First-principles data

amorphous Ga-Zn mixed oxide with a molar Ga-to-Zn ratio of 5:1, Ga atom (neighbours O at 1.84, 1.84 and 1.88 Å; H at 1.55 Å; nearest metal Zn at 3.01 Å; 1.55 Å from the defect) at an O vacancy with one H 3.9 Å away (charge -1; as H on metal; the missing O was bonded to 2 Ga and 2 Zn; the metals nearest to the vacant site are Ga at 1.4 Å, Ga at 1.7 Å, Ga at 2.1 Å, Ga at 3.0 Å and Ga at 3.6 Å) | r2SCAN ΔSCF (remark: not checked against measurements; a learned potential made the glass; metals trap two of the electrons; without the cell's charged background, about 0.2 eV higher per unit of positive charge) | Ga 2p core-level binding energy shift relative to the Ga average in the defect-free film: -0.33 eV
non-crystalline Ga<sub>2</sub>O<sub>3</sub>, Ga atom (neighbours O at 1.79, 1.83, 1.86 and 1.94 Å; nearest metal Ga at 2.89 Å; 1.94 Å from the defect) at an O vacancy (charge +2; the missing O was bonded to 3 Ga; nearest metals Ga at 1.9 Å, Ga at 2.1 Å, Ga at 2.4 Å, Ga at 3.5 Å and Ga at 3.5 Å) | LAK ΔSCF on r2SCAN geometries (remark: not checked against measurements; a learned potential made the glass; without the cell's charged background, about 0.2 eV higher per unit of positive charge) | Ga 2p core-level binding energy shift relative to the Ga average in the defect-free film: -0.02 eV